Simulation summary

Formula; Symmetry; Method; Calculated DD-RSH-CAM direct–fundamental gap difference Eg,dir − Eg [eV]
Ge4SiS6; Cc; DD-RSH-CAM with spin-orbit coupling; 0.16